DFT results

Cs2 O1 (R3̄m, #166) by a calculation of effective masses (r²SCAN on HSE06's structure, without spin-orbit coupling) → average effective mass of holes with the r²SCAN functional 4.55 mₑ, electron density-of-states effective mass 0.44 mₑ, effective electron mass mn* in the direction of lowest mass 0.44 mₑ, electron effective mass in the heaviest direction 0.50 mₑ, CB to CB+1 separation ΔE at the CBM k-point 3.03 eV, density of states effective mass of holes mdh 8.45 mₑ
Cd2 In1 Lu1 S4 (P3̄m1, #164) by a calculation of effective masses (r²SCAN on HSE06's structure, without spin-orbit coupling) → average effective mass of holes with the r²SCAN functional 1.01 mₑ, electron density-of-states effective mass 0.21 mₑ, effective electron mass mn* in the direction of lowest mass 0.20 mₑ, electron effective mass in the heaviest direction 0.28 mₑ, CB to CB+1 separation ΔE at the CBM k-point 1.76 eV, density of states effective mass of holes mdh 3.79 mₑ